Calculated properties

gas-phase dissociation ZrCl3(StBu)⁺ → ZrCl2(StBu)⁺ + Cl
functional: ωB97M-V//ωB97X-D3(BJ)
remark: not checked against measurements
0 K dissociation energy: 2.68 eV

reaction Ir(CO)(N2)⁺(g) → Ir(CO)⁺(g) + N2(g)
functional: ωB97M-V//ωB97X-D3(BJ)
remark: not checked against measurements
0 K dissociation energy: 1.35 eV

gas-phase dissociation GeMe3(SiH3)⁺ → GeMe2(SiH3)⁺ + CH3
functional: ωB97M-V//ωB97X-D3(BJ)
remark: not checked against measurements
0 K dissociation energy: 1.22 eV

gas-phase dissociation BuPO3H2⁻ → nBu + PO(OH)2⁻, parent molecule: butylphosphonic acid
functional: ωB97M-V//ωB97X-D3(BJ)
remark: not checked against measurements; more diffuse functions might bind the anion more; the ion is at best metastable
0 K dissociation energy: 1.08 eV

gas-phase dissociation Ta(NtBu)(NEtMe)⁺ (rearranged) → Ta(NEtMe) + NtBu⁺ (rearranged)
functional: ωB97M-V//ωB97X-D3(BJ)
remark: not checked against measurements
0 K dissociation energy: 5.94 eV

GaCl(NH3)⁻(g, loosely bound complex) → GaCl⁻(g) + NH3(g)
functional: ωB97M-V//ωB97X-D3(BJ)
remark: not checked against measurements; the ion is at best metastable; a dipole-bound anion wouldn't show in this basis
0 K dissociation energy: 0.20 eV

TaOF⁻ formation by gas-phase elimination of atomic F from TaOF2⁻
functional: ωB97M-V//ωB97X-D3(BJ)
remark: not checked against measurements
0 K dissociation energy: 6.82 eV

gas-phase dissociation Cu(acac)(CNMe)⁻ → Cu(CNMe) + acac⁻, CNMe: methyl isocyanide, acac: acetylacetonato
functional: ωB97M-V//ωB97X-D3(BJ)
remark: not checked against measurements; the ion is at best metastable; a dipole-bound anion wouldn't show in this basis
0 K dissociation energy: 1.68 eV

gas-phase dissociation PF5⁺ (in loosely held pieces) → PF4 + F⁺
functional: ωB97M-V//ωB97X-D3(BJ)
remark: not checked against measurements
0 K dissociation energy: 9.98 eV

gas-phase dissociation SiCl2(OMe)⁺ → SiCl2 + OCH3⁺ (rearranged)
functional: ωB97M-V//ωB97X-D3(BJ)
remark: not checked against measurements
0 K dissociation energy: 2.87 eV

gas-phase dissociation ZrMeF3⁻ → ZrMeF2 + F⁻
functional: ωB97M-V//ωB97X-D3(BJ)
remark: not checked against measurements
0 K dissociation energy: 3.86 eV

the gas-phase dissociation POCl3⁺ → PCl3⁺ + O
functional: ωB97M-V//ωB97X-D3(BJ)
remark: not checked against measurements
0 K dissociation energy: 3.96 eV

gas-phase dissociation Ru(EtCp)(dmpd)⁺ → Ru(dmpd) + EtCp⁺, dmpd: 2,4-dimethylpentadienyl
functional: ωB97M-V//ωB97X-D3(BJ)
remark: not checked against measurements; a ground state's spin is unsure
0 K dissociation energy: 6.78 eV

dissociation of HCNH⁺ into NH and CH⁺ in the gas phase, parent molecule: iminomethyl radical
functional: ωB97M-V//ωB97X-D3(BJ)
remark: not checked against measurements
0 K dissociation energy: 10.61 eV

the gas-phase dissociation Nb(NtBu)H⁺ → NbH + NtBu⁺ (rearranged)
functional: ωB97M-V//ωB97X-D3(BJ)
remark: not checked against measurements; unsure, as CCSD(T) disagrees
0 K dissociation energy: 4.76 eV

the gas-phase dissociation AlF3(OMe2)⁺ (in loosely held pieces) → AlF2(OMe2) + F⁺
functional: ωB97M-V//ωB97X-D3(BJ)
remark: not checked against measurements
0 K dissociation energy: 13.68 eV

gas-phase dissociation BMe2(O2CH)⁻ → BMe2 + O2CH⁻
functional: ωB97M-V//ωB97X-D3(BJ)
remark: not checked against measurements; the ion is at best metastable
0 K dissociation energy: 2.09 eV

gas-phase dissociation SnF4(SMe2)⁺ (in loosely held pieces) → SnF3(SMe2)⁺ + F
functional: ωB97M-V//ωB97X-D3(BJ)
remark: not checked against measurements
0 K dissociation energy: 2.80 eV

the gas-phase dissociation TiCl(NMe2)2⁻ → Ti(NMe2)2 + Cl⁻
functional: ωB97M-V//ωB97X-D3(BJ)
remark: not checked against measurements; a ground state's spin is unsure
0 K dissociation energy: 2.18 eV

gas-phase dissociation Fe(C2Me2)(CO)3⁻ → Fe(CO)3⁻ + MeC≡CMe, C2Me2: 2-butyne
functional: ωB97M-V//ωB97X-D3(BJ)
remark: not checked against measurements; the double hybrid and the other functionals disagree; a ground state's spin is unsure
0 K dissociation energy: 1.65 eV

reaction GaO2⁺(g) → GaO⁺(g) + O(g)
functional: ωB97M-V//ωB97X-D3(BJ)
remark: not checked against measurements; unsure, as CCSD(T) disagrees; a ground state's spin is unsure
0 K dissociation energy: 2.46 eV

gas-phase dissociation BMe(OH2)⁺ → B(OH2)⁺ + CH3
functional: ωB97M-V//ωB97X-D3(BJ)
remark: not checked against measurements
0 K dissociation energy: 3.60 eV

dissociation of W(CO)2(NH3)⁺ into W(CO)2 and NH3⁺ in the gas phase
functional: ωB97M-V//ωB97X-D3(BJ)
remark: not checked against measurements
0 K dissociation energy: 5.38 eV

gas-phase dissociation GaCl2(OtBu)⁻ → GaCl(OtBu) + Cl⁻
functional: ωB97M-V//ωB97X-D3(BJ)
remark: not checked against measurements
0 K dissociation energy: 2.11 eV

reaction InH(NH2)2⁺(g) → InH(NH2)⁺(g) + NH2(g)
functional: ωB97M-V//ωB97X-D3(BJ)
remark: not checked against measurements; a structure keeps a stray imaginary mode
0 K dissociation energy: 1.36 eV

the gas-phase dissociation Ge(NHMe)(NEtMe)⁺ → Ge(NHMe) + NEtMe⁺ (rearranged)
functional: ωB97M-V//ωB97X-D3(BJ)
remark: not checked against measurements
0 K dissociation energy: 0.74 eV

gas-phase dissociation CF3COMe⁻ → CH3C(O)CF2⁻ + F, parent molecule: 1,1,1-trifluoroacetone
functional: ωB97M-V//ωB97X-D3(BJ)
remark: not checked against measurements
0 K dissociation energy: 3.56 eV

gas-phase dissociation SiCl3(acac)⁺ (in loosely held pieces) → SiCl2(acac) + Cl⁺, acac: acetylacetonato
functional: ωB97M-V//ωB97X-D3(BJ)
remark: not checked against measurements
0 K dissociation energy: 7.13 eV

gas-phase dissociation HfCl3(OSiMe3)⁻ → HfCl2(OSiMe3)⁻ + Cl
functional: ωB97M-V//ωB97X-D3(BJ)
remark: not checked against measurements
0 K dissociation energy: 4.98 eV

gas-phase dissociation RhMeF2⁺ → RhF2 + CH3⁺
functional: ωB97M-V//ωB97X-D3(BJ)
remark: not checked against measurements
0 K dissociation energy: 1.45 eV

gas-phase dissociation SiCl2(OSiMe3)⁺ → SiCl2 + OSiMe3⁺ (rearranged)
functional: ωB97M-V//ωB97X-D3(BJ)
remark: not checked against measurements
0 K dissociation energy: 2.82 eV

anion dissociation (CoHF⁻ → CoF + H⁻, gas phase)
functional: ωB97M-V//ωB97X-D3(BJ)
remark: not checked against measurements; a ground state's spin is unsure; spin-contaminated
0 K dissociation energy: 3.76 eV